DFT results

Q: What does anisotropic Eliashberg theory in PBEsol give for praseodymium monosilicide (PrSi) (#62)?
A: The Tc obtained by solving the anisotropic Eliashberg equations is 0.3 K.

Task: estimate the a model fitted to full electron-phonon transport (PBEsol, on bands fitted to HSE06's) result for ZnAlON (Pmc21).
Answer: peak directionally averaged thermoelectric power factor for electrons, predicted by a model fit to full matrix elements 4.8 μW/(cm K²)